DFT results

Within HSEsol, the (11-20) surface of InAlZnO4 in R3m (8.2 Å film) is found to have an ionization potential of 7.1 eV. Within GGA-PBE, the (001) facet of cubic TlCl in Fm$\bar{3}$m (t$_{film}$ = 9.8 Å) is found to have an ionization potential of 5.6 eV. The (11$\bar{2}$0) facet of trigonal B$_{2}$NP in P3m1 (t$_{film}$ = 7.2 Å) was studied in HSE06@PBE, where its ionization potential equals 5.3 eV. Measurements on ZnS (phase not stated) find an ionisation energy of 7.5 eV (photothreshold). The (10$\bar{1}$0) facet of 6H-ZnS in P6$_{3}$mc (t$_{film}$ = 10.8 Å) was studied in LDA, where its ionization potential equals 5.3 eV.